DFT results

DFT-r2SCAN gives Ga4La2Pd3Zn (P-4m2, #115) a formation energy of -0.79 eV/atom.

DFT-r2SCAN predicts that Ga6LaY (P-6m2, #187) has a formation energy of -0.60 eV/atom.

r2SCAN+U+rVV10 predicts that Cl6Cs2GaV (Fm-3m, #225) has a formation energy of -1.74 eV/atom.

DFT-r2SCAN predicts that Al2Au6Zn (Fmmm, #69) has a formation energy of -0.25 eV/atom.

DFT-r2SCAN gives AuLa2Rh (R-3m, #166) a formation energy of -0.82 eV/atom.

r2SCAN+rVV10 gives magnesium sulfide (Pm-3n, #223) a formation energy of -1.53 eV/atom. Experimentally, MgS (Fm-3m) has a formation enthalpy of -346 kJ/mol, or -1.793 eV/atom (298.15 K).

DFT-r2SCAN gives KSScSe (R3m, #160) a formation energy of -1.95 eV/atom.

r2SCAN+rVV10 predicts that La3MnSe6 (Cmc21) has a formation energy of -1.87 eV/atom.